LAK on r²SCAN geometries predicts that a Ga atom (bonded to 4 O; 2.89 Å from the defect) at an O vacancy (charge +2; the missing O was bonded to 1 In, 1 Ga and 1 Zn; nearest metals In at 2.6 Å, Zn at 2.7 Å, Zn at 2.8 Å, Ga at 2.9 Å and In at 3.1 Å) in amorphous InGaZnO4 (cooled at 270 K/ps) (remark: such values missed their lab check; a learned potential made the glass; includes a lasting rearrangement of the glass) has a quadrupole coupling C_Q of ⁷¹Ga of 17.8 MHz.